DFT results

compound; symmetry; functional; density [g/cm³]; mean distance to the nearest neighbour [Å]; lattice constant a [Å]; lattice constant c [Å]; mean distance from the Bi site to its 4 nearest neighbours [Å]
ordered In0.5Ga0.5Bi; P-4m2, no. 115; DFT-PBE; 6.792; 2.852; 4.698; 6.675; 2.883